Computed values

Crystal & Case & Method & Remark & Normal stress under 33.75% tensile strain [GPa] & Normal stress under 34.5% tensile strain [GPa] & Normal stress under 36% tensile strain [GPa] \\
\hline
Cl substituting for Cu at the Σ5 (210)[001] symmetric tilt grain boundary in fcc Cu & one Cl atom per 0.14 nm² of boundary, pulled along its normal at 0 K with the lateral lattice held, 30-site bicrystal 3.6 Å across at its narrowest with boundaries 12 Å apart, strain counted from the clean bicrystal's length, tension positive & RPBE & not fully relaxed & 6.8 & 6.8 & 7.6 \\